Simulation summary

r2SCAN gives MgSnP2O8 in C2/m (-1.5% biaxial strain in the (100) plane) a static dielectric constant κ of 7.3. PET-OMAD-S (machine-learned potential) gives ZrTa<sub>3</sub>Al<sub>2</sub>C<sub>2</sub> in P3m1, No. 156 a bulk modulus B<sub>0</sub> of 165 GPa.